Q: What does rev-vdW-DF2 give for BH3 adsorbed on Co(0001)?
A: The minimum adsorbate–surface B–Co distance is 2.04 Å, the minimum adsorbate–surface H–Co distance is 1.77 Å and the B–H bond distance in the adsorbate is 1.28 Å.

Q: What does scalar-relativistic r2SCAN give for an isolated system of one neutral tantalum atom and one neutral tungsten atom (lowest-lying state found, rV(r)/(Z_1Z_2) in atomic units) (remark: not checked against measurements)?
A: The screening function Φ(R = 1 Å) is 0.00332.

Q: What does HSE06 on r2SCAN+rVV10 geometries give for antipolar orthorhombic HfO2 (space group Pbca) in which zirconium substitutes for 25% of the cations by filling consecutive cation layers one at a time (layers normal to b of the polar phase) (fully relaxed Hf24Zr8O64 supercell) (remark: not checked against measurements)?
A: The offset of the highest occupied level from that of the polar Pca2_1 phase, aligned at the anions is -0.12 eV and the conduction-band-minimum shift from the polar Pca21 phase's value, anion-aligned is -0.10 eV.

Q: What does r2SCAN+rVV10//rev-vdW-DF2 give for breakdown of CCHCHC already adsorbed on ruthenium (10-11) into CHCHC* and adsorbed C (remark: the same calculation in rev-vdW-DF2 missed its lab check)?
A: The intrinsic activation energy of the surface step, from the adsorbed reactant is 1.45 eV.

Task: estimate the rev-vdW-DF2 result for I atom transfer from adsorbed SiClI to the Si-terminated C54-TiSi2(111) surface, leaving SiCl*.
Answer: Si–I distance in the transition state, breaking bond 3.74 Å, transition-state imaginary-mode wavenumber with immobile slab atoms, sign dropped 28 1/cm, transition-state net Bader charge of the adsorbate -0.51 e and zero-point energy contribution to the forward activation barrier -0.01 eV

Q: What does harmonic transition-state theory on rev-vdW-DF2 give for the reaction CH3* → CH2* + H* on Ir(111) precovered with 7.8 CH3 per nm² (1.03 nm² cell) (remark: this method missed its lab check on clean surfaces' barriers)?
A: The log10 of the forward rate coefficient in s⁻¹ at 200 °C is 11.4, the log10 of the forward rate coefficient in s⁻¹ at 300 °C is 11.7 and the log10 of the forward rate coefficient in s⁻¹ at 400 °C is 12.0.

Task: estimate the HSE06 (partly with r2SCAN force constants) + T-matrix and Boltzmann transport result for B_Zr in monoclinic zirconium(IV) oxide (P2_1/c) (defect charge -1, off-center B resembling an interstitial next to a vacancy, scattering by free carriers excluded, 1e20 defects per cm³, mean over crystal directions) (remark: the same calculation in r2SCAN missed its lab check on dopants that give free carriers; the defect's scattering is probably a little low; the host's anharmonic force constants fit less well than usual).
Answer: lattice thermal conductivity suppression (1 − κL/κL,0) at room temperature 21 % and 300 K thermal resistivity rise due to defects 23 m K/kW

Q: What does r2SCAN+SOC give for dirhodium phosphide (Fm-3m) (remark: not checked against measurements)?
A: The electron-phonon coupling strength λ is 0.184, the λtr is 0.173 and the logarithmic mean phonon energy, ω_log is 19.8 meV.

Task: estimate the r2SCAN+rVV10 result for the etch step CF4(g) → CF3 (on 1 O) + F (on 1 Ti) (CF4 breaking its C-F bond) on adsorbate-free anatase TiO2(101) (1.16 nm² surface cell) (remark: not checked against measurements).
Answer: activation barrier relative to the adsorbed state 2.37 eV, ΔETS (relative to the separated reactants) 2.06 eV, backward reaction barrier 3.43 eV and overall activation energy, taken as the largest climb from any state to a later one 2.37 eV

Task: estimate the r2SCAN+rVV10 result for the reaction Si-N + H2S → Si-SH + H-N of one molecule with one Si-N bond in amorphous SiCN:H dielectric whose H atomic fraction is 39% (represented by Si36N22C28H54) (one Si–N bond (1.71 Å, chosen for a low saddle-point energy), Si under attack 4-fold coordinated by N, leaving N shared by 1 H and 2 Si at 112° and 127° to the bond) (remark: the glass is a bond-switching model; rough, as the saddle's unstable mode wasn't resolved; the attacked bond doesn't fully break; a higher saddle may lie on the way; the product is barely a minimum).
Answer: ZPE correction to the TS energy (relative to the gas-phase molecule and the empty glass) 0.15 eV

Task: estimate the r2SCAN+rVV10 result for N2 on θ-TaN(0001), clean Ta-terminated slab (molecular adsorbate, areal density 1.12 nm⁻²) (remark: the surface is metastable, as it has a lower form).
Answer: E_def(surface) 0.32 eV, distortion energy of the adsorbate, E_dist,ads 3.29 eV, interaction energy of adsorbate and substrate frozen in their adsorbed geometries -6.74 eV, Ec^nl contribution to E_ads -0.22 eV, change in vibrational zero-point energy (ZPE) due to adsorption 0.04 eV and largest harmonic wavenumber of the adsorbed species 1011 1/cm

Q: What does rev-vdW-DF2 give for the reaction CCHCHCHCCHCHC* → CHCHCHC* + CCHCHC* on Rh(111) precovered with 3.0 I per nm² (1.01 nm² cell) (remark: not checked against measurements)?
A: The reaction energy for separately adsorbed reactants and products is -0.17 eV.

Task: estimate the DFT-HSE06 result for Ce_Ta in B-ditantalum pentoxide (remark: less sure for a partly filled d or f shell; the host's gap is unsure; not checked against measurements).
Answer: trap level Et − Ev (+1/−1) 1.03 eV, trap depth Ec − Et (+1/−1) 3.73 eV, trap level Et − Ev (−1/−2) 3.71 eV and trap depth Ec − Et (−1/−2) 1.05 eV

Q: What does r2SCAN+rVV10//rev-vdW-DF2 give for the reaction CO* → C* + O* on Ni/Si-terminated NiSi(111) precovered with 13.0 Si per nm² (surface cell area 1.16 nm²) (remark: the same calculation in rev-vdW-DF2 missed its lab check on clean surfaces' barriers; the surface itself rearranges)?
A: The intrinsic activation energy of the surface step, from the adsorbed reactant is 0.66 eV, the reverse barrier height, Eb,rev, from products at infinite separation on the surface is 2.00 eV and the transition-state energy relative to the gas-phase reactant is 0.37 eV.

Task: estimate the scalar-relativistic r2SCAN result for an isolated system of one neutral hydrogen atom and one neutral chlorine atom (most stable electronic state found).
Answer: energy of the highest occupied orbital at an internuclear distance of 0.25 Å -10.12 eV, energy of the highest occupied orbital at an internuclear distance of 0.3 Å -9.91 eV, energy of the highest occupied orbital at an internuclear distance of 0.35 Å -9.65 eV, energy of the highest occupied orbital at an internuclear distance of 0.4 Å -9.41 eV, energy of the highest occupied orbital at an internuclear distance of 0.45 Å -9.22 eV and energy of the highest occupied orbital at an internuclear distance of 0.5 Å -9.08 eV

Q: What does DFT-r2SCAN give for Sn_Ga-O_i in indium gallium zinc oxide (P2/m) (row-ordered Ga/Zn, charge state -1) (remark: such values missed their lab check, which had only other elements)?
A: The initial-state Zn 2p BE shift vs. the perfect crystal (avg. of 2 atoms, 2.4 Å from defect center) is -0.81 eV, the zinc 2p initial-state core-level shift (CLS) in binding energy with respect to the pristine crystal, for the one atom with the lower value among 2 inequivalent types 3.2 Å from the center of the defect is -0.46 eV, the initial-state Zn 2p core-level binding energy shift relative to the pristine crystal for an atom 3.2 Å from the defect center (higher value of 2 inequivalent site types at that distance) is -0.39 eV, the initial-state chemical shift of the indium 3d binding energy for one atom 3.9 Å from the centre of the defect, referenced to the perfect lattice is -0.15 eV and the initial-state chemical shift of the gallium 2p binding energy for one atom 4.0 Å from the centre of the defect, referenced to the perfect lattice is -0.08 eV.